With HSE06 on r2SCAN geometries, we obtain for an O atom (bonded to 2 In and 2 Zn; 3.21 Å from the defect) at interstitial H (charge -1; as a hydroxyl; nearest metals Zn at 2.4 Å, Zn at 2.6 Å, In at 2.8 Å, In at 2.8 Å and In at 2.9 Å) in a-InGaZnO4 (remark: such values missed their lab check; a learned potential made the glass; it may ionize in a larger cell; metals trap two of the electrons, and in HSE06 such forms are almost never as stable as charge +1) a ¹⁷O quadrupolar coupling constant C_Q of -3.90 MHz.
Calculations on the surface reaction CH3CCH2(ads) + O(ads) → CH3CCH(ads) + OH(ads) on Mo(110) with harmonic transition-state theory on RPBE//rev-vdW-DF2 (remark: a lower path, on which other bonds change too, may exist) yield a lg(kf/s⁻¹) at 200 °C, site-normalised, unit coverages of 1.1, a lg(kf/s⁻¹) at 300 °C, site-normalised, unit coverages of 3.3, a lg(kf/s⁻¹) at 400 °C, site-normalised, unit coverages of 4.8 and a log10 of the site-normalized backward rate constant in s⁻¹ at unit coverages, 300 °C of 2.6.
With r2SCAN-D4//ωB97X-D3(BJ), we obtain for the reactant complex of the gas-phase addition Nb((CH3)3CN)(N(CH3)2)3 + HCl → Nb((CH3)3CNH)(N(CH3)2)3Cl (singlet) (remark: not checked against measurements) a relative enthalpy at 298 K (vs. separated reactants) of -42.7 kJ/mol.
With RPBE ΔSCF on r2SCAN+rVV10 geometries, we obtain for a C atom (in C6H18N3Sn; bonded to 3 H and N; one of 6 alike) of reacted Sn(NMe2)4 (split into C6H18N3Sn (on Ru) and C2H7N (with H from the slab, with no bond to the surface)) on Ru(0001) slab with H adatoms in threefold fcc sites at full monolayer coverage (surface concentration Γ = 0.99 nm⁻²) (remark: its lab check passed, but had no case like this; other products may be lower; the hole is probably overscreened in this small cell; a charge-transfer final state, so the main line may lie higher) a C 1s BE (vs. EF, one-point calibration to experiment) of 285.44 eV.